hybrid DFT (HSE06) run on interstitial H near the interface of amorphous Al2O3 on amorphous InGa3Zn2O8, 0.1 Å into the amorphous InGa3Zn2O8 from interface 2, bonded to 1 O at charge +1, bonded to 1 Ga + 1 In at charge -1 (remark: one site in one model; one charge is only metastable; the glass itself may hold the carrier; includes a wider rearrangement of the stack; this method missed its lab check) finished: +1/-1 CTL referenced to the VBM of amorphous InGa3Zn2O8 = 3.78 eV, energy from the +1/-1 transition level up to the amorphous InGa3Zn2O8 CBM = -0.92 eV, +1/-1 CTL referenced to the VBM of amorphous Al2O3 = 3.40 eV, energy from the +1/-1 transition level up to the amorphous Al2O3 CBM = 2.03 eV
DFT (r2SCAN) run on O vacancy in the vicinity of the a-InGa3Zn2O8/a-HfO2 interface, 5.0 Å from interface 2 in a-InGa3Zn2O8, coordinated by 2 Ga and 1 In (remark: one site in one model; one charge is only metastable; a nearby site is lower; a lower state of another sort isn't counted; includes a wider rearrangement of the stack; not converged with the cell's size; a lower structure may be missing; the same calculation in HSE06 missed its lab check) finished: +2/+1 CTL referenced to the VBM of amorphous InGa3Zn2O8 = 3.04 eV